First-principles data

ordered Ca0.5Sr0.5HfO3 (space group Pmm2, orthorhombic) by DFT-PBE -> crystallographic density D_x 6.743 g/cc, avg. NN distance r_NN 2.143 Å, lattice parameter a 4.116 Å, lattice constant b 8.233 Å, unit cell dimension c 4.219 Å, average of the 5 shortest interatomic distances from the Hf site 2.059 Å
ordered AlSb0.25P0.75 (space group P-43m, cubic) by DFT-PBEsol -> crystallographic density D_x 2.983 g/cc, avg. NN distance r_NN 2.424 Å, lattice parameter a 5.642 Å, average of the 4 shortest interatomic distances from the Sb site 2.575 Å
La4Sb2O3 (space group P-6m2) by DFT-PBE -> crystallographic density D_x 6.188 g/cc, avg. NN distance r_NN 2.626 Å, lattice parameter a 7.649 Å, unit cell dimension c 4.487 Å, average of the 6 shortest interatomic distances from the Sb site 3.148 Å
Mn2HgSn (space group Pmmm, orthorhombic) by DFT-PBE (remark: not the ground state) -> crystallographic density D_x 9.826 g/cc, avg. NN distance r_NN 2.900 Å, lattice parameter a 3.110 Å, lattice constant b 3.880 Å, unit cell dimension c 6.011 Å, average of the 10 shortest interatomic distances from the Sn site 2.917 Å
BeZn2S2Se (space group P3m1, trigonal) by DFT-PBEsol -> crystallographic density D_x 4.216 g/cc, avg. NN distance r_NN 2.259 Å, lattice parameter a 3.735 Å, unit cell dimension c 9.223 Å, average of the 4 shortest interatomic distances from the Be site 2.229 Å
inverse perovskite Ba3PbO (space group Pm-3m) by DFT-r2SCAN (remark: doubtful: two programs disagree under PBEsol) -> crystallographic density D_x 6.388 g/cc
PtNiAl4 (space group I422, tetragonal) by DFT-PBE -> crystallographic density D_x 6.550 g/cc, avg. NN distance r_NN 2.567 Å, lattice parameter a 6.025 Å, unit cell dimension c 5.053 Å, average of the 10 shortest interatomic distances from the Ni site 2.575 Å
TiSi7C8 (space group P3m1, trigonal) by DFT (LDA) -> crystallographic density D_x 3.366 g/cc, avg. NN distance r_NN 1.887 Å, lattice parameter a 3.086 Å, unit cell dimension c 20.37 Å, average of the 4 shortest interatomic distances from the Ti site 1.984 Å
ordered Cd0.5Zn0.5Se0.25S0.25Te0.5 (space group P3m1, trigonal) by DFT-PBEsol -> crystallographic density D_x 5.548 g/cc, avg. NN distance r_NN 2.492 Å, lattice parameter a 4.241 Å, unit cell dimension c 13.87 Å, average of the 4 shortest interatomic distances from the Cd site 2.643 Å
NiAgCu2 (space group Pmm2) by DFT-PBEsol -> crystallographic density D_x 9.758 g/cc, avg. NN distance r_NN 2.529 Å, lattice parameter a 2.635 Å, lattice constant b 4.211 Å, unit cell dimension c 4.503 Å, average of the 12 shortest interatomic distances from the Ni site 2.591 Å
P2S3 (space group P21/c) by PBE+D3(BJ) -> crystallographic density D_x 2.435 g/cc, avg. NN distance r_NN 2.136 Å, lattice parameter a 5.206 Å, lattice constant b 12.83 Å, unit cell dimension c 8.017 Å, conventional unit-cell parameter β 126.3 deg
Ni3Si5Bi (space group P3m1) by DFT-PBEsol -> crystallographic density D_x 6.435 g/cc, avg. NN distance r_NN 2.336 Å, lattice parameter a 3.812 Å, unit cell dimension c 10.78 Å, average of the 10 shortest interatomic distances from the Bi site 3.034 Å